## 4H-SiC (space group P63mc), Tc on Si's site, 4H polytype, charge +1, spin 1, on the quasi-cubic site of Si, about C3v symmetry, nucleus: C with 4 Si at 1.88 to 1.89 Å, 4.81 Å from the atom with the most spin, mean of 3 alike
hybrid DFT (HSE06) results
¹³C Fermi contact term a: 1.10 MHz
¹³C anisotropic hyperfine parameter b (A∥ = a + 2b): 0.36 MHz
integrated spin magnetization in the atom's Voronoi volume: 0.004 electrons
p-orbital spin population in the atom's PAW sphere: 0.002 electrons

## carbon (space group Fd-3m, no. 227), substitutional beryllium, charge -1, spin 1/2, about C3v symmetry, nucleus: C with 3 C at 1.50 Å and 1 Be at 1.79 Å, with the most spin
DD-PBE0 on HSE06 geometries results
¹³C Fermi contact term a: 105 MHz
¹³C anisotropic hyperfine parameter b (A∥ = a + 2b): 49.3 MHz
integrated spin magnetization in the atom's Voronoi volume: 0.406 electrons